Simulation summary

1. Ir(111)-(2×2) with 0.25 ML of O in fcc sites, surface Ir atom (bonded to H and 9 Ir, and to Si of the adsorbate; 1.1 Å below the adsorbate-free surface's top heavy atom; one of 2 alike) beside reacted SiH3(NiPr2) (split into C6H14NSi (on Ir and O), 2 × H (on Ir) and OH (with O from the slab, with no bond to the surface)), adsorption density 0.98 nm⁻²: r²SCAN on r²SCAN+rVV10 geometries (remark: other products may be lower) Bader effective charge of iridium in the ground state -0.35 e, Ir Bader charge (core-hole state, incl. hole charge) -0.48 e, difference between the highest and lowest initial-state Ir 4f7/2 shifts of like atoms 0.20 eV